Calculated properties

At the DFT-r2SCAN level, the (010) surface plane of monoclinic Pd3Au13 (space group C2/m, #12) shows a vacuum work function of 5.19 eV. According to DFT-PBEsol, rhombohedral CuGe64 (space group R-3m, #166) has a bulk elastic modulus of 65 GPa. At the HSE06 without dispersion (on r2SCAN+rVV10's structures) level, trigonal Fe2Ga2S5 (space group P-3m1, #164) (scheme: MBD-FI, parts: layers) shows an exfoliation energy E_exf at the HSE06 level with no vdW term of -3.2 meV/Å². According to a learned potential, quasi-harmonic to first order, on a structure that the potential relaxed and DFT didn't, Y5AsSe4 (space group Immm) has an average linear thermal expansion coefficient at 300 K (machine-learning potential) of 11.2 ppm/K, a mean αL (ML potential, 300–1000 K) of 11.6 ppm/K, a Grüneisen γ (300 K, ML potential) of 1.75, an αV KT (300 K, ML potential) of 2.95 MPa/K, a lattice thermal expansion coefficient (1/a)(da/dT) at 300 K with an ML potential of 11.2 ppm/K and a b-axis CTE at 300 K (ML potential) of 11.3 ppm/K. At the r2SCAN+rVV10 level, cubic PtIn31Sb32 (space group P-43m, #215) shows a magnetic moment per atom of 0.00 μB per atom. At the DFT-r2SCAN level, Sr3Lu4O9 (space group R3) shows a modulus of rigidity of 57 GPa and a modulus of elasticity of 150 GPa. At the r2SCAN+rVV10 level, monoclinic Cu2In2Te3S (space group C2, #5) shows a modulus of rigidity of 23 GPa and a modulus of elasticity of 60 GPa. At the r2SCAN+rVV10 level, the (20-21) surface plane of hexagonal Gd3Au2In3 (space group P-62m, #189) shows a surface energy per unit area of 1.21 J m-2.